{"formula": "trigonal V₂Ru", "sg": "P3̄m1", "case": "Va_V⁰ (next to 5 Ru and 9 V), supercell of 36 atoms", "xc": "r²SCAN+SOC", "remark": "doubtful: the average over energy may be far from the value at the Fermi level itself, and can even change the other way", "D(E) averaged from about 0.4 eV below to about 0.4 eV above EF [states/eV per atom]": 0.692}
{"formula": "trigonal Co₂AlSi₂", "sg": "P3̄m1", "case": "W_Co, site fraction 1/12", "xc": "vdW-DF-C09", "D(E) averaged from about 0.4 eV below to about 0.4 eV above EF [states/eV per atom]": 0.407}
{"formula": "trigonal Y₃RhPd₂Sn₃", "sg": "P31m", "case": "Bi_Sn, site fraction 1/9", "xc": "HSEsol", "D(E) averaged from about 0.4 eV below to about 0.4 eV above EF [states/eV per atom]": 0.275}
{"formula": "cubic TiCr₂", "sg": "Fd3̄m", "case": "Lu_Ti, site fraction 1/8", "xc": "MS1", "D(E) averaged from about 0.4 eV below to about 0.4 eV above EF [states/eV per atom]": 0.734}
{"formula": "rock-salt ScS", "sg": "Fm3̄m", "case": "Sn_Sc, site fraction 1/16", "xc": "r²SCAN", "D(E) averaged from about 0.4 eV below to about 0.4 eV above EF [states/eV per atom]": 0.493}
{"formula": "tetragonal Cr₂FePt₉", "sg": "P4/mmm", "case": "Pt_Cr⁰, supercell of 48 atoms", "xc": "GGA-PBEsol", "D(E) averaged from about 0.4 eV below to about 0.4 eV above EF [states/eV per atom]": 1.118, "spin polarisation in the vicinity of the Fermi level [%]": 23.27, "total spin moment per cell [μB]": 35.65, "largest local spin magnetic moment μ_spin [μB]": 3.328}
{"formula": "orthorhombic Co₃Ni₃In₂", "sg": "Fmmm", "xc": "HSE06", "D(E) averaged from about 0.4 eV below to about 0.4 eV above EF [states/eV per atom]": 0.349, "spin polarisation in the vicinity of the Fermi level [%]": -24.39, "largest local spin magnetic moment μ_spin [μB]": 1.961}
{"formula": "orthorhombic Y₂Pd₄GaSn₃", "sg": "C222", "case": "Cu_Pd (site 2 of 3), site fraction 1/12", "xc": "r²SCAN", "D(E) averaged from about 0.4 eV below to about 0.4 eV above EF [states/eV per atom]": 0.452}
{"formula": "monoclinic Sr₃YPd₈", "sg": "Cm", "case": "v_Pd⁰ (site 3 of 4), supercell of 36 atoms", "xc": "HSE06", "D(E) averaged from about 0.4 eV below to about 0.4 eV above EF [states/eV per atom]": 0.345}
{"formula": "monoclinic Zr₅C₃N₂", "sg": "C2/m", "case": "Mo_Zr (site 3 of 3), site fraction 1/15", "xc": "HSE06", "D(E) averaged from about 0.4 eV below to about 0.4 eV above EF [states/eV per atom]": 0.198}
{"formula": "A15 Cr₃Pt", "sg": "Pm3̄n", "case": "Re_Pt, doped with 25% rhenium", "xc": "GGA-PBEsol", "D(E) averaged from about 0.4 eV below to about 0.4 eV above EF [states/eV per atom]": 1.269}
{"formula": "orthorhombic VAl₂Fe", "sg": "Fmmm", "xc": "GGA-PBEsol", "D(E) averaged from about 0.4 eV below to about 0.4 eV above EF [states/eV per atom]": 0.849, "spin polarisation in the vicinity of the Fermi level [%]": 6.61, "largest local spin magnetic moment μ_spin [μB]": 1.867}
{"formula": "tetragonal YSi₂", "xc": "HSE12s", "D(E) averaged from about 0.4 eV below to about 0.4 eV above EF [states/eV per atom]": 0.380}
{"formula": "rhombohedral Co₃NiAs₃S₅", "sg": "R3", "case": "v_As⁰, supercell of 24 atoms", "xc": "GGA-PBEsol", "D(E) averaged from about 0.4 eV below to about 0.4 eV above EF [states/eV per atom]": 0.465, "spin polarisation in the vicinity of the Fermi level [%]": 2.38, "total spin moment per cell [μB]": 0.527, "largest local spin magnetic moment μ_spin [μB]": 0.340}
{"formula": "trigonal TaMoS₂Se₂", "sg": "P3m1", "xc": "r²SCAN+rVV10", "D(E) averaged from about 0.4 eV below to about 0.4 eV above EF [states/eV per atom]": 0.339}
{"formula": "cubic Ni₃In₇", "sg": "Im3̄m", "xc": "optB88-vdW", "D(E) averaged from about 0.4 eV below to about 0.4 eV above EF [states/eV per atom]": 0.295}